DFT results

We ran r2SCAN+rVV10 on K5CaTaP4 [Cc] and found that its energy offset between the first and second valence bands is 0.00 eV.

We ran r2SCAN+rVV10 on AgAuBaSb2 [No. 119] and found that its ρ_calc is 8.45 g/cm^3.

We ran r2SCAN+rVV10 on Nb3SeTe7W [No. 160] and found that its N_4d(EF) of Nb in states/(eV·Nb atom) is 0.80, its N_5d(EF) of W in states/(eV·W atom) is 0.089, its N_5s(EF) of Te in states/(eV·Te atom) is 0.006, its N_5p(EF) of Te in states/(eV·Te atom) is 0.14 and its N_4p(EF) of Se in states/(eV·Se atom) is 0.060.

When Co2CuLi2O6 [No. 12] is calculated with r2SCAN+U, the spacing between the uppermost valence band and the next one of like spin is 0.07 eV.

We ran DFT (r2SCAN) on As2NbSi2Ti [No. 99] (remark: metallic, and in good metals electrons carry most of the heat) and found that its κe (Wiedemann–Franz, 300 K) is 27 W/m-K, its Pugh ratio (K/G) is 1.44, its longitudinal sound velocity is 6.87 km s⁻¹, its transverse elastic wave velocity vt is 4.12 km s⁻¹, its average sound velocity is 4.56 km s⁻¹, its θD is 540 K and its amorphous limit of the lattice thermal conductivity is 1.3 W/m-K.

We ran DFT (r2SCAN) on Mo4NbV5 [No. 123] and found that its DOS at the Fermi level is 0.90 per eV per atom.

We ran DFT (r2SCAN) on Ag2LaMg9 [No. 141] and found that its Re εr at 633 nm wavelength is -16 and its absorptive part ε2 of the complex permittivity for 633 nm light is 16.

We ran r2SCAN+rVV10 on Rb2TlSb2 [C2/m] and found that its worst-axis ρ0λ is 90.6 ×10⁻¹⁶ Ω m².

We ran DFT (r2SCAN) on CeNi9Si4 [No. 140] and found that its ε2 at 3 eV excluding the intraband (Drude) term is 11 and its ε2 at 5 eV excluding the intraband (Drude) term is 7.9.

We ran DFT (r2SCAN) on AsN4Ti6 [No. 63] and found that its ε2 at 0.5 eV excluding the intraband (Drude) term is 87, its ε2 at 0.75 eV excluding the intraband (Drude) term is 66, its ε2 at 1 eV excluding the intraband (Drude) term is 43, its ε2 at 1.25 eV excluding the intraband (Drude) term is 34, its ε2 at 1.5 eV excluding the intraband (Drude) term is 28 and its ε2 at 2 eV excluding the intraband (Drude) term is 20.

We ran r2SCAN+U on NpO6OsPb [No. 163] and found that its Os–O nearest-neighbor distance is 1.96 Å, its Np–O nearest-neighbor distance is 2.16 Å and its Pb–O nearest-neighbor distance is 2.55 Å.

When CoKS3Ta [No. 11] is calculated with DFT (r2SCAN), the principal component of the electric field gradient at the potassium site is -1.91 ×10²¹ V/m², the ηQ(K) is 0.34, the K quadrupolar coupling magnitude is 2.78 MHz, the highest-frequency K NQR line is 1.42 MHz, the principal component of the electric field gradient at the cobalt site is 3.86 ×10²¹ V/m² and the ηQ(Co) is 0.50.